Computed values

Au2 Sc2 Sn1 in P4/mbm by DFT-r2SCAN → density of states at the Fermi energy 0.34 per eV per atom
Ba8 O2 Pd1 in C2/m by r²SCAN+rVV10 → density of states at the Fermi energy 0.61 per eV per atom
Ag2 Cl9 K3 Pd1 in P-3m1 by r²SCAN+rVV10 → density of states at the Fermi energy 0.16 per eV per atom
Pt4Ag3 in Cm by DFT-r2SCAN → density of states at the Fermi energy 0.76 per eV per atom
Au1 Ca2 Ge3 Pt4 in P-4m2 by DFT-r2SCAN → density of states at the Fermi energy 0.51 per eV per atom
Ga3 Pt2 Sr4 in C2/m by DFT-r2SCAN → density of states at the Fermi energy 0.38 per eV per atom
Cu1 Ge1 Ni14 in Amm2 by DFT-r2SCAN → density of states at the Fermi energy 1.05 per eV per atom
Y2PtGe2 in C2/m by DFT-r2SCAN → density of states at the Fermi energy 0.53 per eV per atom
VW2Ru9 in P4/mmm by DFT-r2SCAN → density of states at the Fermi energy 0.90 per eV per atom
A15 Mo$_{3}$Sn by DFT-r2SCAN → density of states at the Fermi energy 0.55 per eV per atom
Mn2 Nb1 Ta1 in P4/mmm by DFT-r2SCAN → density of states at the Fermi energy 0.27 per eV per atom
Pt3 Y2 Zn1 in P6$_{3}$/mmc by DFT-r2SCAN → density of states at the Fermi energy 0.47 per eV per atom
La3 Si1 in Cmcm by DFT-r2SCAN → density of states at the Fermi energy 0.65 per eV per atom
Ba2Pd in Pnma by DFT-r2SCAN → density of states at the Fermi energy 0.77 per eV per atom
B3 Ti1 V1 in Cmcm by DFT-r2SCAN → density of states at the Fermi energy 0.15 per eV per atom
Al1 Zn1 Zr2 in P4/mmm by DFT-r2SCAN → density of states at the Fermi energy 0.82 per eV per atom